Task: estimate the PBEsol on r2SCAN+rVV10 geometries result for a freestanding ZrO2 membrane with (-111) faces and 6 cation layers, derived from the monoclinic P21/c polymorph (with 2 H2O taken up on each face, doped with 2 Al for Zr and 1 O vacancy per 44 Å² cell, dopants in the outermost cation layer) (remark: not checked against measurements; includes a lasting rearrangement of the host; sensitive to the arrangement of H).
Answer: change on doping in the vacuum-level step (face near the dopants minus far face) -0.70 eV

Q: What does r2SCAN+rVV10 give for an unsupported (101) nanosheet comprising 6 cationic layers of t-Hf0.5Zr0.5O2 (P42/nmc) (indexed on a 3.6 × 3.6 × 5.2 Å cell, Hf and Zr in alternate planes, with 2 H2O taken up on each face, doped with 1 Si for Hf per 45 Å² cell, dopants in the outermost cation layer at the face with the higher vacuum level before doping) (remark: not checked against measurements; sensitive to the arrangement of H)?
A: The change on doping in the vacuum-level step (face with the higher vacuum level before doping minus face with the lower vacuum level before doping) is -0.21 eV.

Q: What does r2SCAN+rVV10 give for an isolated AlN(0001) slab of 7 cation planes built from the P6_3mc wurtzite phase (2×2 cell, with 3 × (OH⁻ added on the positive face and H⁺ added on the negative face), doped with 1 La for Al per 33 Å² cell, dopants in the outermost cation layer at the polarization's positive face) (remark: not checked against measurements; includes a lasting rearrangement of the host; sensitive to the arrangement of H)?
A: The change on doping in the vacuum-level step (polarization's positive face minus polarization's negative face) is -0.77 eV.

Q: What does PBEsol on r2SCAN+rVV10 geometries give for an isolated AlN(0001) slab of 7 cation planes built from the P6_3mc wurtzite phase (2×2 cell, with 3 × (OH⁻ added on the positive face and H⁺ added on the negative face), doped with 1 Sc for Al per 33 Å² cell, dopants in the middle layers) (remark: not checked against measurements; sensitive to the arrangement of H; its sign can depend on which middle layer the dopants took)?
A: The change on doping in the vacuum-level step (polarization's positive face minus polarization's negative face) is -0.07 eV.